Simulation summary

Q: What does rev-vdW-DF2//r²SCAN+rVV10 give for CF2 adsorbed on fluorinated α-Al2O3(0001) with 5.1 terminal F and 5.1 bridging F per nm² (adsorbed without dissociation, 0.73/nm²) (remark: not checked against measurements)?
A: The E_ads (negative for stable adsorption) is -0.93 eV.

Task: estimate the r²SCAN molecular dynamics result for one impact of a neutral 50 eV Ar atom on m-HfO2(-111) fluorinated to 18.3 F atoms/nm² (incident 75° off normal, on a line 1.62 Å from F 0.6 Å above the top and 1.93 Å from F 1.8 Å above the top, slab at 0 K, depth measured down from the highest host atom, negative above it) (remark: one trajectory, not a mean).
Answer: projectile dNN (t = 0.8 fs) 3.27 Å, projectile dNN (t = 5 fs) 3.04 Å, projectile dNN (t = 9.2 fs) 2.93 Å, projectile dNN (t = 13.4 fs) 2.97 Å, projectile dNN (t = 17.6 fs) 3.03 Å and projectile dNN (t = 21.7 fs) 2.64 Å

Task: estimate the RPBE result for Ge segregated to the coincidence interface between Mo(110) and Ru(0001) (Γ = 1/1.05 atoms/nm², 15:16 interface supercell, twisted by 24.7°, Ru lattice strained 3% and 0.9%) (remark: the same calculation in r2SCAN missed its lab check; an idealized interface, with no sites tried inside the Ru).
Answer: Rice-Wang change in work of separation per solute atom, solute on the Ru fracture surface (negative if embrittling) -0.64 eV

Task: estimate the HISS result for a Si vacancy near the interface of SiO2 on 4H-SiC(1-100) (1.9 Å into the 4H-SiC from interface 1, at a site bonded to 4 C, Fermi level at the VBM of 4H-SiC, against Si) (remark: one site in one model; the defect moves or rebonds away from this site; a broken-symmetry spin state; not checked against measurements).
Answer: ΔEf, charge state 0 7.28 eV

Task: estimate the PBEsol result for the band of the bend of CH bonded to two C and Co (mixed with the bend of CH bonded to two C; the 2nd highest in wavenumber of 3 such; 2 modes per cell) at the reacting site after the step aniline → NHPh* + H* (aniline dissociates at a bond to H) on Co(0001) with no preadsorbed species (cell area 0.8 nm²) (remark: not checked against measurements; the product may have lower forms).
Answer: absolute IR intensity A per cell (E-field perpendicular to the surface) 0.1 km/mol

Q: What does r2SCAN give for an O atom (bonded to 2 In, 1 Ga and 1 Zn; to 1 In, 1 Ga and 2 Zn without the defect; 2.00 Å from the defect) at an O vacancy with one H 4.0 Å away (charge +1; as H on metal; the missing O was bonded to 1 In and 2 Zn; the metals nearest to the vacant site are Zn at 1.8 Å, In at 2.2 Å, Zn at 2.3 Å, In at 2.8 Å and Ga at 3.1 Å) in amorphous InGaZnO4 (cooled at 270 K/ps) (remark: not checked against measurements; a learned potential made the glass; includes a lasting rearrangement of the glass; without the cell's charged background, about 0.2 eV higher per unit of positive charge; with the core hole its sign may differ)?
A: The initial-state O 1s core-level binding energy shift relative to the O average in the defect-free film is 0.54 eV and the initial-state O 1s core-level binding energy shift relative to the same atom in the defect-free structure is -0.03 eV.

Q: What does LAK on r²SCAN geometries give for an O atom (bonded to 4 In; 3.98 Å from the defect) at an O vacancy (charge 0; the missing O was bonded to 4 In; nearest metals In at 1.8 Å, In at 1.9 Å, In at 2.4 Å, In at 2.5 Å and Ga at 3.5 Å) in indium gallium oxide (amorphous, 2 In per 1 Ga) (remark: such values missed their lab check; a learned potential made the glass)?
A: The ¹⁷O quadrupolar coupling constant C_Q is 2.18 MHz.

Q: What does r2SCAN give for diffusion of the Mo_W-V_W complex in bcc W (path: the lowest for long-range travel)?
A: The barrier height for migration is 1.91 eV.

Task: estimate the HSE06 result for a hafnium atom occupying an aluminum lattice site adjacent to an aluminum monovacancy (Hf_Al–V_Al) in w-AlN (charge -1, spin 1/2, about C1 symmetry, nucleus: Al with 4 N at 1.87 to 1.89 Å, 1.89 Å from the atom with the most spin).
Answer: net spin within the atom's Voronoi cell 0.003 electrons, integrated s spin density inside the atomic PAW sphere -0.003 electrons, integrated p spin density inside the atomic PAW sphere -0.005 electrons and Nd↑ − Nd↓ in the atom's PAW sphere 0.005 electrons

Q: What does HSE06 give for an iridium atom occupying a silicon lattice site (Ir_Si) in β-Si3N4 (q = +1) (remark: its small supercell probably lowers the symmetry)?
A: The minimum iridium–nitrogen separation r_min is 1.82 Å, the spring constant for stretching between iridium and the closest nitrogen atom is 31.6 eV/Å², the d(Ir–N) for the 2nd–3rd nearest N atoms is 1.92 Å, the k_stretch(Ir–N) for the 2nd–3rd closest N atoms to Ir is 19.8 eV/Å², the Ir–N distance (4th nearest N atom) is 1.97 Å and the Ir–N stretching force constant for the 4th nearest N atom is 13.8 eV/Å².

Task: estimate the r²SCAN with HSE06 band edges result for titanium in an interstitial position (Ti_i) in MgAl2O4 spinel (remark: a lower state may be missing; an unsure finite-size correction).
Answer: zero-phonon line for hole capture in charge state +2 4.29 eV, Franck–Condon relaxation energy on hole trapping by the +2 charge state 1.35 eV, average phonon energy ⟨ħω⟩ for hole trapping at a defect of charge +2 85 meV, lower limit of the Huang-Rhys parameter for hole capture at q = +2 15.9, ΔEb (classical, nonradiative hole capture, q = +2) 1.60 eV and photoluminescence linewidth at 300 K for recombination of a valence-band hole with the defect in charge state +2 0.83 eV

Task: estimate the PBEsol ΔSCF on r²SCAN+rVV10 geometries result for an N atom (bonded to 3 H, and to Ti of the surface) of intact adsorbed NH3 on bare anatase TiO2(101) (coverage 0.86 per nm²) (remark: not checked against measurements).
Answer: ΔEB(N 1s) relative to N bound to 3 H in NH3(g) 0.25 eV